coincidence interface of B20 CoSi(001) with Ti(0001), 6:15 interface supercell, azimuthal rotation 0°, misfit strain of 3.4% and -0.5% taken up by Ti by RPBE (remark: not checked against measurements; an idealized interface; the partner is strained, as a thick film wouldn't be; the partner has distorted; the interface was relaxed in a higher electronic state; its electronic or magnetic state is unsure) → work of cleaving inside the CoSi, leaving its interfacial layer attached 2.92 J/m2
coincidence interface of B20 CoSi(001) with N-terminated TiN(111), 6:15 lattice match, 0° rotation, strains of 1.5% and -2.4% in TiN by RPBE (remark: not checked against measurements; an idealized interface; the interface was relaxed in a higher electronic state; its electronic or magnetic state is unsure) → work of cleaving inside the CoSi, leaving its interfacial layer attached 3.04 J/m2
coincidence interface of B20 CoSi(001) with Ta-terminated WC-type TaN(0001), 8:21 lattice match, 0° rotation, strains of -0.5% and -1.5% in TaN by r2SCAN (remark: not checked against measurements; an idealized interface; the interface was relaxed in a higher electronic state; its electronic or magnetic state is unsure) → work of cleaving inside the CoSi, leaving its interfacial layer attached 3.03 J/m2